Calculated properties

Within r²SCAN, TaAs (space group #109) is found to have a mean atomic volume of 17.4 Å3/atom.
Rb$_3$InP$_2$ (space group #166) was studied in r2SCAN+rVV10, where its mean atomic volume equals 39.5 Å3/atom.